DFT results

Task: estimate the r2SCAN+rVV10 result for Fe_6 cluster adsorbed on Rh(111) (not reacted with the substrate) (remark: this method missed its lab check; the slab's magnetism may be an artefact).
Answer: ΔE(upright or heaped − flat-lying) 0.75 eV

Task: estimate the RPBE result for Fe_4 cluster adsorbed on Ag(111) (not reacted with the substrate) (remark: the same calculation in r2SCAN+rVV10 missed its lab check).
Answer: ΔE(upright or heaped − flat-lying) -0.04 eV

Q: What does HSE06+D3(BJ)//r2SCAN+rVV10 give for a 2-atom Sb cluster on bare rutile TiO2(110) (unreacted with the surface) (remark: the same calculation in r2SCAN+rVV10 missed its lab check; depends on the slab's thickness)?
A: The ΔE(upright or heaped − flat-lying) is 0.78 eV.

Q: What does r2SCAN+rVV10 give for a cluster of 2 copper atoms on the (100) face of silicon (2×1 reconstruction), with one NH2 and one H coadsorbed on every dimer and all NH2 lined up on one side of the row (not reacted with the substrate) (remark: this method missed its lab check; may include a change of the surface itself; an atom lies within the surface; rests on an intact structure that is metastable against reacting with the surface; the heaped form may be barely stable, or a saddle)?
A: The ΔE(upright or heaped − flat-lying) is 0.80 eV.

Q: What does RPBE give for Pt_5 supported on the 0.5 ML (2×1) phase of O chemisorbed in the threefold hollows of W(110) (not reacted with the substrate) (remark: the same calculation in r2SCAN+rVV10 missed its lab check; a larger cell may hold a lower, longer shape; rests on an intact structure that is metastable against reacting with the surface; the flat form may be barely stable, or a saddle; the flat form isn't level)?
A: The ΔE(upright or heaped − flat-lying) is -0.26 eV.

Task: estimate the r2SCAN+rVV10 result for In_4 supported on the 0.5 ML (2×1) phase of O chemisorbed in the threefold hollows of Mo(110) (not reacted with the substrate) (remark: this method missed its lab check).
Answer: ΔE(upright or heaped − flat-lying) 0.63 eV

Q: What does DFT-PBEsol give for a 2-atom Re cluster on the β-Si3N4(10-10) surface terminated by 4.5 NH2 and 4.5 NH per nm² (not reacted with the substrate) (remark: the same calculation in r2SCAN+rVV10 missed its lab check; may include a change of the surface itself; the flat form isn't level)?
A: The ΔE(upright or heaped − flat-lying) is 0.17 eV.

Q: What does RPBE give for Re_5 on clean Ta-terminated θ-TaN(0001) (not reacted with the substrate) (remark: the same calculation in r2SCAN+rVV10 missed its lab check; a larger cell may hold a lower, longer shape)?
A: The ΔE(upright or heaped − flat-lying) is 1.50 eV.

Q: What does rev-vdW-DF2 give for a 4-atom Bi cluster on the bare GaAs(110) surface (not reacted with the substrate) (remark: the same calculation in r2SCAN+rVV10 missed its lab check)?
A: The ΔE(upright or heaped − flat-lying) is 0.64 eV.

Q: What does rev-vdW-DF2 give for Mg5 adsorbed on single-layer 1T-HfS2 (not reacted with the substrate) (remark: the same calculation in r2SCAN+rVV10 missed its lab check; the flat form isn't level)?
A: The ΔE(upright or heaped − flat-lying) is -0.27 eV.

Q: What does r2SCAN+rVV10 give for a 2-atom Pt cluster on the bare NiAl(110) surface (not reacted with the substrate) (remark: this method missed its lab check)?
A: The ΔE(upright or heaped − flat-lying) is 3.19 eV.

Q: What does DFT-PBEsol give for a 5-atom Re cluster on the bare TiC(100) surface (not reacted with the substrate) (remark: the same calculation in r2SCAN+rVV10 missed its lab check)?
A: The ΔE(upright or heaped − flat-lying) is 0.04 eV.

Q: What does RPBE give for a 4-atom Re cluster on bare RuAl(110) (unreacted with the surface) (remark: the same calculation in r2SCAN+rVV10 missed its lab check)?
A: The ΔE(upright or heaped − flat-lying) is 1.77 eV.

Task: estimate the DFT-PBEsol result for a 4-atom Nb cluster on bare β-Mo2N(001) (unreacted with the surface) (remark: the same calculation in r2SCAN+rVV10 missed its lab check).
Answer: ΔE(upright or heaped − flat-lying) 2.36 eV

Task: estimate the DFT-PBEsol result for a 4-atom In nanocluster on the clean (10-10) face of wurtzite-type ZnO (not reacted with the substrate) (remark: the same calculation in r2SCAN+rVV10 missed its lab check).
Answer: ΔE(upright or heaped − flat-lying) 0.80 eV

Q: What does RPBE give for Pd_4 cluster adsorbed on Pt(111) (not reacted with the substrate) (remark: the same calculation in r2SCAN+rVV10 missed its lab check)?
A: The ΔE(upright or heaped − flat-lying) is 0.86 eV.